Simulation summary

Task: estimate the HSE06 on r²SCAN geometries result for a Ga atom (bonded to 4 O at 1.80 to 1.87 Å) (the lower in coupling of 2 such) in amorphous Ga-Zn oxide (Ga:Zn = 2:1) (defect-free, quenched sample 1) (remark: such values missed their lab check; a learned potential made the glass).
Answer: gallium-71 quadrupolar coupling C_Q -13.8 MHz

Task: estimate the HSE06 on r²SCAN geometries result for a Ga atom (bonded to 4 O; 3.07 Å from the defect) at an O vacancy holding two H (charge 0; as two H on metals; the missing O was bonded to 1 In, 1 Ga and 2 Zn; nearest metals Ga at 1.8 Å, Zn at 2.0 Å, In at 2.2 Å, Zn at 2.3 Å and In at 3.6 Å) in amorphous InGaZnO4 (cooled at 270 K/ps) (remark: such values missed their lab check; a learned potential made the glass; the sign means little, as η is near 1).
Answer: gallium-71 quadrupolar coupling C_Q 13.4 MHz

Q: What does HSE06 on r²SCAN geometries give for a Ga atom (bonded to 4 O; 3.50 Å from the defect) at interstitial H (charge -1; as H on metal; nearest metals Ga at 1.8 Å, In at 1.9 Å, In at 2.7 Å, Ga at 2.9 Å and Ga at 3.4 Å) in amorphous indium-gallium oxide (1:2 In:Ga) (remark: such values missed their lab check; a learned potential made the glass; usually not the lowest form at this charge; the sign means little, as η is near 1)?
A: The gallium-71 quadrupolar coupling C_Q is 21.1 MHz.

Q: What does LAK on r²SCAN geometries give for a Ga atom (bonded to 4 O at 1.83 to 1.91 Å) in amorphous Ga2O3 (defect-free, quenched sample 2) (remark: such values missed their lab check; a learned potential made the glass)?
A: The gallium-71 quadrupolar coupling C_Q is 16.2 MHz.

Task: estimate the DFT-r2SCAN result for a Ga atom (neighbours O at 1.82, 1.85 and 1.92 Å; H at 1.60 Å; nearest metal Zn at 2.84 Å; 1.6 Å from the defect) at an O vacancy holding one H (charge -1; as H on metal; the missing O was bonded to 1 In, 1 Ga and 2 Zn; nearest metals Ga at 1.7 Å, Zn at 2.1 Å, In at 2.5 Å, Zn at 2.9 Å and Zn at 3.5 Å) in a-In–Ga–Zn–O with cation ratio In:Ga:Zn = 4:2:3 (remark: such values missed their lab check; a learned potential made the glass; it may ionize in a larger cell; metals trap two of the electrons, and in HSE06 such forms are almost never as stable as charge +1).
Answer: gallium-71 quadrupolar coupling C_Q 22.7 MHz and electric-field-gradient (EFG) asymmetry η 0.62

Task: estimate the r²SCAN with semicore states result for a Ga atom (bonded to 4 O at 1.81 to 1.88 Å) in amorphous indium-gallium oxide (1:1 In:Ga) (defect-free quenched configuration #3) (remark: such values missed their lab check; a learned potential made the glass).
Answer: gallium-71 quadrupolar coupling C_Q 10.7 MHz

Q: What does LAK on r²SCAN geometries give for a Ga atom (bonded to 4 O; 3.34 Å from the defect) at an O vacancy holding one H (charge +1; as H on metal; the missing O was bonded to 1 In, 1 Ga and 1 Zn; nearest metals Ga at 1.8 Å, In at 2.3 Å, Zn at 2.6 Å, Ga at 3.3 Å and Zn at 3.5 Å) in a-In–Ga–Zn–O with cation ratio In:Ga:Zn = 2:1:1 (remark: such values missed their lab check; a learned potential made the glass)?
A: The gallium-71 quadrupolar coupling C_Q is 16.5 MHz.

Task: estimate the DFT-r2SCAN result for a Ga atom (bonded to 5 O; 3.91 Å from the defect) at interstitial H (charge +1; as a hydroxyl; nearest metals Ga at 2.3 Å, Ga at 2.4 Å, Ga at 2.5 Å, In at 3.1 Å and In at 3.2 Å) in amorphous indium-gallium oxide (1:5 In:Ga) (remark: such values missed their lab check; a learned potential made the glass).
Answer: gallium-71 quadrupolar coupling C_Q -18.0 MHz and electric-field-gradient (EFG) asymmetry η 0.71